First-principles data

compound; symmetry; system; functional; remark; result; experimental value
rhombohedral GaAlSe3; R3c; neutral Ga vacancy (V(Ga)), periodic cell with 30 atoms; mTASK; -; "calculated largest spacing between adjacent energy levels near the Fermi level 1.334 eV; calculated HOMO-LUMO gap 0.000 eV"; -
La2Ti2SiO9; C2/m; Mn substituting for Ti (site 1 of 2), 1 in 4; HSE06; -; "calculated largest spacing between adjacent energy levels near the Fermi level 3.679 eV; calculated HOMO-LUMO gap 3.679 eV; total spin moment m_s of the cell 3 μB; maximum local spin moment 2.700 μB"; -
Ga5As4Sb; I-4; neutral As interstitial, 40-atom cell; GW (G0W0@r2SCAN); -; "calculated largest spacing between adjacent energy levels near the Fermi level 0.478 eV; calculated HOMO-LUMO gap 0.478 eV"; -
orthorhombic arsenic pentaselenide; Fdd2; -; DD-RSH-CAM; -; "calculated largest spacing between adjacent energy levels near the Fermi level 3.224 eV; calculated HOMO-LUMO gap 3.224 eV"; -
rhombohedral MgPb3Se2Te2; R3m; neutral Pb-on-Te antisite defect (Pb(Te)) (next to 6 Pb), periodic cell with 32 atoms; r2SCAN; doubtful: the moment doesn't fit the electron count, so bands are partly filled on this k-mesh; "calculated largest spacing between adjacent energy levels near the Fermi level 0.332 eV; calculated HOMO-LUMO gap 0.000 eV"; -
Cd2HgZnTe4; P-42m; neutral Cd-on-Hg antisite, 32-atom cell; PBEsol; -; "calculated largest spacing between adjacent energy levels near the Fermi level 0.427 eV; calculated HOMO-LUMO gap 0.427 eV"; -
rhombohedral K3WO3F3; R3; Cl dopant on an O site (Cl(O)), sublattice concentration 1/9; HSE06; -; "calculated largest spacing between adjacent energy levels near the Fermi level 3.506 eV; calculated HOMO-LUMO gap 2.587 eV; total spin moment m_s of the cell 1 μB"; undoped K3WO3F3 (monoclinic, Cm): band gap 4.3 eV (298 K, minimum energy of interband transitions)
tetragonal AgInGeS4; I-4; -; DD-r2SCANH; -; "calculated largest spacing between adjacent energy levels near the Fermi level 3.177 eV; calculated HOMO-LUMO gap 3.177 eV"; -
monoclinic AlSeAt; C2/m; Sb dopant on a Se site (Sb(Se)), sublattice concentration 1/12; HSE06+D3(BJ); -; "calculated largest spacing between adjacent energy levels near the Fermi level 1.893 eV; calculated HOMO-LUMO gap 0.000 eV"; -
4H-ZnS; P63mc; -; HSE06; -; "calculated largest spacing between adjacent energy levels near the Fermi level 3.343 eV; calculated HOMO-LUMO gap 3.343 eV"; band gap 3.85 eV (4H)
trigonal HfVBr6; P-31m; -; HSE06+D3(BJ); -; "calculated largest spacing between adjacent energy levels near the Fermi level 2.276 eV; calculated HOMO-LUMO gap 2.276 eV; maximum local spin moment 2.590 μB"; -
Cd4Hg2SeTe5; P3m1; -; HSE06; -; "calculated largest spacing between adjacent energy levels near the Fermi level 0.705 eV; calculated HOMO-LUMO gap 0.705 eV"; -